NbCo₅ (F4̄3m) / TM / density of states within about 0.4 eV of the Fermi energy 1.327 states/eV per atom / spin polarization ratio near the Fermi energy -61.40 % / largest atomic spin magnetic moment 1.613 μ_B
ScBiSb₂Se₆, neutral Se-site vacancy (site 6 of 6) in a sheet, 20-atom host supercell, chemical potentials taken from the elemental phases / PBEsol / energy of formation 1.64 eV